vacant O site in a stack of non-crystalline HfO2 between TiN(111) contacts with 5.2×10¹⁴ more O atoms per cm², 1.6 Å from the electrode's outer plane at interface 2, at a site bonded to 3 Hf + 3 Ti, 8.6×10¹³ per cm² | LAK (remark: one site in one model; not checked against measurements) | defect formation energy at the electrode Fermi level, referenced to O2 molecules: 5.28 eV | scavenging energy for moving this site's O to an interstitial site inside the electrode (negative = favourable): 6.66 eV | ΔE_scav for O from this site into a N vacancy already present in the electrode (< 0 favourable): 0.49 eV